Computed values

trigonal Mo2SSe3 (No. 156), neutral Se vacancy (VSe) (site 1 of 3), 24-atom cell by PBE+D3(BJ) -> average outward displacement of the defect's nearest neighbors -0.034 angstrom, maximum atomic displacement in the host lattice 0.045 angstrom
hexagonal ScAlN2 (No. 187), neutral N vacancy (VN) (next to 2 Al and 3 Sc), 48-atom cell by LDA -> average outward displacement of the defect's nearest neighbors -0.021 angstrom, maximum atomic displacement in the host lattice 0.167 angstrom
trigonal SnSi3CGe3 (No. 156), neutral Ge vacancy (VGe) (site 2 of 3), 32-atom cell by PBEsol -> average outward displacement of the defect's nearest neighbors -0.294 angstrom, maximum atomic displacement in the host lattice 0.412 angstrom
trigonal Hf2S3Te (No. 156), neutral S vacancy (VS) (site 2 of 3), 24-atom cell by PBE+D3(BJ) -> average outward displacement of the defect's nearest neighbors -0.013 angstrom, maximum atomic displacement in the host lattice 0.068 angstrom
Li2SrHfGe2 (P-62m), neutral Sr vacancy, 36-atom cell by PBE (remark: doubtful: the result may have an error that comes from the set-up or the analysis) -> average outward displacement of the defect's nearest neighbors -0.013 angstrom
trigonal PbGe2SeTe2 (No. 156), neutral Te vacancy (VTe) (6-fold site), 24-atom cell by r2SCAN -> average outward displacement of the defect's nearest neighbors -0.204 angstrom, maximum atomic displacement in the host lattice 1.147 angstrom
monoclinic Sn2Si3Ge5 (No. 8), neutral Sn vacancy (VSn), 30-atom cell by r2SCAN -> average outward displacement of the defect's nearest neighbors -0.400 angstrom, maximum atomic displacement in the host lattice 0.589 angstrom
trigonal SnSi2 (No. 156), neutral Sn vacancy (VSn) (site 2 of 4), 36-atom cell by r2SCAN -> average outward displacement of the defect's nearest neighbors -0.671 angstrom, maximum atomic displacement in the host lattice 0.761 angstrom